{"formula": "orthorhombic VSi4C5", "sg": "Imm2", "case": "same cell size and shape as NbSi4C5", "xc": "r²SCAN", "N(E) within ~0.2 eV of EF [states/eV per atom]": 0.206, "spin polarization around the Fermi energy [%]": 99.88, "largest on-site spin moment [Bohr magnetons]": 0.794}
{"formula": "CdMnTe2", "sg": "I-42d", "xc": "SevenNet-l3i5 (machine-learned potential)", "remark": "not the ground state", "volume per atom [Å³ per atom]": 34.2}
{"formula": "monoclinic ordered Sc0.75In0.25N", "sg": "C2/m", "xc": "HSE06", "calculated minimum direct band gap [eV]": 2.448}
{"formula": "thortveitite-type magnesium pyroarsenate", "case": "+0.8% uniaxial strain parallel to [100]", "xc": "PBEsol", "E(ε) − E(0) [meV per atom]": 0.168, "uniaxial stress σ (positive in tension) [GPa]": 0.742}
{"formula": "tetragonal BAlSb2", "sg": "P-4m2", "case": "+2.4% uniaxial strain parallel to [110]", "xc": "PBE0", "remark": "doubtful: the step to a band edge, which was taken from another method's bands, may not hold here", "calculated band gap [eV]": 0.00}
{"formula": "hexagonal Co4NiGe", "sg": "P-6m2", "case": "under an applied pressure of 2.5 GPa", "xc": "r²SCAN", "N(E) within ~0.2 eV of EF [states/eV per atom]": 0.953, "spin polarization around the Fermi energy [%]": -63.22, "largest on-site spin moment [Bohr magnetons]": 1.896}
{"formula": "BaCaSn2O6", "sg": "P4/mmm", "case": "-0.8% biaxial strain in the (001) plane", "xc": "rigid-ion Morse (force field)", "volume per atom [Å³ per atom]": 13.3}
{"formula": "tetragonal ordered Hf0.75Ti0.25O2", "sg": "I-42m", "xc": "r²SCAN", "hole eff. mass (directional harmonic avg.) [m_0]": 1.631}